Computed values

## the reaction N2H4* → NH2NH* + H* on Ru(10-15)
r2SCAN+rVV10//rev-vdW-DF2 results
remark: the same calculation in rev-vdW-DF2 missed its lab check
ETS − EIS, with the adsorbed reactant as initial state: 0.74 eV
transition-state energy relative to the gas-phase reactant: -1.50 eV